First-principles data

1. MoPd₂ (Cmcm): HSE06 hybrid DFT (remark: doubtful: it includes the strain energy of another functional's geometry) enthalpy of formation -0.11 eV per atom
2. Ta₄GaAlC₂ (P6̄m2): r2SCAN-L (remark: doubtful: it includes the strain energy of another functional's geometry) enthalpy of formation -0.55 eV per atom
3. Ga4Al2PSb5 (R3): PET-OMat-S (machine-learned potential) enthalpy of formation -0.16 eV per atom
4. Cd3Hg2STe4 (R3m): DFT (PBEsol) enthalpy of formation -0.30 eV per atom
5. Ga5P2As2Sb (C2): r2SCAN meta-GGA enthalpy of formation -0.42 eV per atom
6. MgZn₄Se₄Te (Cm): HSE06 hybrid DFT enthalpy of formation -0.92 eV per atom
7. Rh₂Al₃In₃ (Pmc2₁): optPBE-vdW enthalpy of formation -0.38 eV per atom
8. Cu₂CoGeO₅ (C2/m): r2SCAN meta-GGA enthalpy of formation -1.16 eV per atom
9. Sc3RhGaAl2Sn2 (Amm2): HSE06 hybrid DFT enthalpy of formation -0.81 eV per atom
10. Mn₃Fe₈Si₅ (Pm3̄m): MS-PBEl (remark: doubtful: it includes the strain energy of another functional's geometry) enthalpy of formation -0.38 eV per atom
11. PbSn₂Te₃ (Immm): PET-OMat-S (machine-learned potential) enthalpy of formation -0.33 eV per atom
12. Co₂ZrGe₂ (I4/mmm): HSE06 hybrid DFT (remark: doubtful: it includes the strain energy of another functional's geometry) enthalpy of formation -0.34 eV per atom
13. Sc₄Sb₂PS (Cmmm): DFT (PBEsol) enthalpy of formation -1.28 eV per atom
14. SrCdAsI (R3̄m), two-dimensional (2D) nanosheet, 1-layer: PET-OMat-S+D3(BJ) (machine-learned potential) enthalpy of formation -1.10 eV per atom
15. La₂Zn₂SiGe (C222₁): r2SCAN meta-GGA enthalpy of formation -0.72 eV per atom
16. CsAgTeS₃ (P2₁/c): r2SCAN meta-GGA enthalpy of formation -0.55 eV per atom